DFT results

formula & system & theory & remark & largest atomic displacement in the host lattice caused by all the cell's fluorine atoms together [Å] & total strain energy of the substrate in the simulation cell, arising from all its F atoms [eV] \\
\hline
saddle-point configuration for an inward F hop at the Si-terminated ZrSi$_2$(021) surface & axes c < a < b, the most weakly bound atom of an adsorbed layer of 4.9 F atoms/nm² (3 per cell), with the others left on the surface, between its most stable site up to 2.58 Å deep and that 2.58 to 5.16 Å deep & rev-vdW-DF2 & the saddle leads to a state with another adatom moved & 0.69 & 1.89 \\